Computed values

Formula	Symmetry	System	Method	Remark	Surface energy σ [J/m²]
YbPdZn	Pnma	(001) surface, 15.6 Å film	PET-OMat-S (machine-learned potential)	-	1.21
(11-20) Al3 As5 B1 Ga1 surface	No. 160	7.8 Å slab	DFT (PBEsol)	-	0.64
(100) Al1 Ca1 Mg1 Pt2 surface	No. 119	10.2 Å slab	DFT (PBEsol)	-	1.16
(100) Co1 Ni1 Pd1 Pt1 surface	No. 119	5.6 Å slab	DFT (PBEsol)	-	2.35
Ag3GeS4	Pmn21	(010) surface, 13.6 Å film	DFT (r2SCAN)	-	0.19
(110) Ba1 Cu4 P2 surface	No. 12	3.8 Å slab	r2SCAN+SOC	-	0.94
(100) Ga1 Ni2 Pt1 surface	No. 119	3.7 Å slab	DFT (r2SCAN)	-	2.03
(010) Al1 Pd1 Pt2 Ti3 Zn2 surface	No. 38	19.3 Å slab	DFT (r2SCAN)	-	2.26
V3Ag2	I4/mmm	(110) surface, 8.5 Å film	r2SCAN+SOC	doubtful: it includes the strain energy of another functional's geometry	1.82
Ga3BNAs3	Cm	(010) surface, 3.7 Å film	DFT (r2SCAN)	-	0.21
(10-10) Ni5 Pd1 surface	No. 189	7.5 Å slab	PBEsol+SOC	-	2.46
(001) Hf2 Zn3 surface	No. 63	8.4 Å slab	DFT (PBEsol)	-	1.85
(10-10) Ca3 Ga3 Ge2 Mn1 surface	No. 189	12.0 Å slab	MACE-MPA-0 (machine-learned potential)	-	0.83
(010) Cu2 La2 O5 surface	No. 55	15.6 Å slab	DFT (r2SCAN)	-	0.71
(10-10) Pt1 Si1 Zr1 surface	No. 186	3.6 Å slab	HSE12s	doubtful: it includes the strain energy of another functional's geometry	2.28
(11-20) Ba1 Bi1 H1 Mg1 surface	No. 156	9.6 Å slab	DFT (PBEsol)	-	0.62
Sr7Ca3	P-1	(001) surface, 10.2 Å film	optB88-vdW	doubtful: it includes the strain energy of another functional's geometry	0.49
(100) Ni4 Ta3 surface	No. 139	6.3 Å slab	DFT (r2SCAN)	-	3.12
(0001) Au3 V1 surface	No. 194	4.6 Å slab	CHGNet 0.3.0 (machine-learned potential)	not the ground state	0.35
(110) Co1 Sn4 surface	No. 142	4.3 Å slab	hybrid DFT (HSE06)	doubtful: it includes the strain energy of another functional's geometry	0.70
(010) Mo2 N3 surface	No. 8	8.5 Å slab	DFT (PBEsol)	-	2.56
CsCrSe2	R-3m	(11-20) surface, 7.7 Å film	r2SCAN+rVV10	doubtful: it includes the strain energy of another functional's geometry	0.52
(110) Co2 Ni2 Pt1 surface	No. 139	5.5 Å slab	DFT (PBEsol)	-	2.57
(110) Ca2 In2 N1 Sr2 surface	No. 141	7.3 Å slab	MACE-MPA-0 (machine-learned potential)	-	0.62